Simulation summary

Within r2SCAN+rVV10, the short-circuited Mo(110)/Pca2_1-Hf0.5Zr0.5O2(001)/Mo(110) heterostructure (8 cation planes thick, ordered alloy, bcc Mo strained to fit the film, abrupt single-domain model, polarization counted from cubic fluorite, with 1/2 O removed and 1/2 F added for each outermost cation at its top interface) (remark: not checked against measurements; such voltages were far off in lab checks, mostly with the wrong sign) is found to have a top-minus-bottom electron barrier asymmetry at D = 0, expressed as a voltage of 0.02 V. The reaction H2(g) + CH3* → H* + CH4(g) (exchange with a surface group; the molecule's H atom bonds to the surface group's C atom, and the rest of the molecule stays on the surface) at a surface Al atom on otherwise adsorbate-free AlAs(110) surface (a neighbouring As bears H, 1.36 nm² cell) was studied in rev-vdW-DF2//r2SCAN+rVV10 (remark: not checked against measurements), where its activation energy from the adsorbed state equals 1.13 eV, its relative energy of the transition state (zero = separated reactants) equals 1.06 eV, its E_a,rev (from adsorbed products) equals 1.12 eV and its overall activation energy, largest rise from any state to a later one, with desorption included equals 1.13 eV. Within PBEsol (partly with r2SCAN force constants) + T-matrix, Hf-site Mg in monoclinic HfO2 (charge +1, 1 unpaired electron) (remark: not checked against measurements; the defect's scattering is probably a little low; a charged defect's resonance can depend on the cell's size; leaves out scattering by the defect's spin or reorientation; the host's anharmonic force constants fit less well than usual; rough, as a distortion around the defect is nearly unstable) is found to have a lowest frequency of resonant phonon scattering, identified from phase shifts, sharp or broad of 1.7 THz. Within PBEsol ΔSCF on r2SCAN+rVV10 geometries, an F atom (in F5W; bonded to W; F-W 1.85 Å; one of 2 alike) of the adsorbed product of the step WF6 → WF5* + F* on uncovered (111) face of rhodium (coverage 1.01 per nm²) (remark: not checked against measurements; the product may have lower forms) is found to have a BE(F 1s) + Φ(adsorbate-free surface) − BE(F 1s, F bonded to W in WF6 gas) of -3.63 eV. Within HSE, a pair made of Zn-site Li and an O monovacancy in wurtzite ZnO (charge 0, spin 1/2, about Cs symmetry, nucleus: Zn with 3 O at 1.93 to 1.94 Å, 3.27 Å from the atom with the most spin) (remark: this charge is never the stable one) is found to have a C_Q(⁶⁷Zn) of 41.8 MHz, an EFG asymmetry (V_xx − V_yy)/V_zz of 0.01, an atomic spin population (Voronoi partitioning) of 0.179 electrons, a net s-electron spin within the atom's projector augmented-wave sphere of 0.021 electrons, a N_p↑ − N_p↓ in the atom's PAW sphere of 0.029 electrons and a d-projected spin magnetization within the atom's PAW sphere of 0.007 electrons. Within r2SCAN+rVV10 on rev-vdW-DF2 geometries, an ordered monolayer of the carboxylic acid C5H10O2 (R-COOH → RCOO* + ½ H2, R = butyl) on bare CoSi2(111), ending in a Si-Co-Si trilayer (5.47 molecules per nm², 2 per cell) (remark: not checked against measurements; includes a rearrangement of the surface) is found to have a SAM formation energy per molecule vs the unfunctionalized surface and gas-phase precursor (negative if exothermic) of -1.29 eV. Al on Si's site next to Te on Si's site in diamond cubic Si in Fd-3m (charge 0, spin 1/2, about C3v symmetry, nucleus: Si with 4 Si at 2.35 to 2.36 Å, 5.76 Å from the atom with the most spin, mean of 6 alike) was studied in PBEsol on HSE06 geometries (remark: the cell is far too small for this state), where its atomic spin population (Voronoi partitioning) equals 0.006 electrons. one additional O atom incorporated in an amorphous Ti60Ni40 matrix (in one cell, at the highest saddle of the easiest endless path, with nearby atoms Ti 1.88, Ti 1.94, Ti 1.97, Ni 2.17 Å away, without zero-point energy) was studied in PBEsol on rescaled r2SCAN geometries (remark: not checked against measurements; for H in metallic glasses such barriers are mostly above the measured ones; a learned potential made the glass), where its per-atom activation energy of the permeation coefficient with spin-triplet O2 gas as the reference equals -3.46 eV and its diffusion energy barrier equals 2.27 eV.